Within DFT-HSE06, tetragonal NbCo3Al2 in #123 (remark: doubtful: it includes the strain energy of another functional's geometry) is found to have a formation energy of -0.24 eV per atom.
monoclinic Pb2BiTaO6 in #12 was studied in rev-vdW-DF2, where its hole effective mass m_h* harmonically averaged over directions equals 0.512 mₑ.
Pb2MnZnO2SeS in P3m1 was studied in SOGGA (remark: doubtful: it includes the strain energy of another functional's geometry), where its formation energy equals -0.80 eV per atom.
monoclinic Ti2Nb2C3 in #12 was studied in PET-MAD-S 1.6 (machine-learned potential) (remark: without LO-TO splitting), where its ω_max(Γ) equals 688 cm-1.
tetragonal SiSn in #82 was studied in GFN1-xTB (tight binding), where its V/N equals 26.8 Å3/atom.
Within PBE0, orthorhombic Al4AsSb3 in #38 is found to have a computed band gap E_g of 1.79 eV.
triclinic CdGa2S2Se2 in #1 (on the lattice of MnGa2S2Se2) was studied in DFT-r2SCAN, where its isotropic shear modulus μ (Hill approximation) equals 23.25 GPa, its Hill-averaged Young's modulus equals 60.06 GPa, its isotropic Poisson ratio (VRH) equals 0.292, its polycrystalline longitudinal sound velocity equals 4.067 km s⁻¹ and its S-wave velocity of the polycrystalline material equals 2.206 km s⁻¹.
orthorhombic Cu6MgGe in #38 was studied in DFT-HSE06 (remark: doubtful: it includes the strain energy of another functional's geometry), where its formation energy equals -0.04 eV per atom.